DFT results

Task: estimate the HSE06 hybrid DFT result for hydrogen at an interstitial site next to substitutional scandium on the hafnium site (Hᵢ–Sc(Hf)) in HfZrO₄ in No. 7 (ordered alloy) (remark: the host may rearrange around Sc_Hf(+1)).
Answer: E_bind (positive means attraction) for Fermi level at the host's own trapped hole's level 0.07 eV

Q: What does PBE0 give for F on O's site next to a vacancy of O in monoclinic HfO2 in P21/c?
A: The E_bind (positive means attraction) for F(O)• + Vac(O)•• → (F(O)-Vac(O))••• is -0.38 eV, the E_bind (positive means attraction) for F(O)• + Vac(O)• → (F(O)-Vac(O))•• is -0.24 eV, the E_bind (positive means attraction) for F(O)• + Vac(O)× → (F(O)-Vac(O))• is 0.02 eV, the E_bind (positive means attraction) for F(O)• + Vac(O)′ → (F(O)-Vac(O))× is 0.34 eV, the E_bind (positive means attraction) for F(O)× + Vac(O)′ → (F(O)-Vac(O))′ is 0.50 eV and the E_bind (positive means attraction) for F(O)× + Vac(O)′′ → (F(O)-Vac(O))′′ is 0.56 eV.

Task: estimate the HSE06 hybrid DFT result for substitutional yttrium on the zirconium site next to substitutional carbon on the oxygen site (Y(Zr)–C(O)) in monoclinic ZrO₂ in No. 14.
Answer: E_bind (positive means attraction) for E_F = E_v + E_g/2 1.30 eV, E_bind (positive means attraction) for n-type limit, E_F = E_c -0.78 eV and E_bind (positive means attraction) for neutral pair from neutral constituents 2.98 eV

Q: What does PBE0 give for S on O's site next to a vacancy of Si in alpha-quartz SiO2 in P3221?
A: The E_bind (positive means attraction) for S(O)× + Vac(Si)× → (S(O)-Vac(Si))× is 6.76 eV.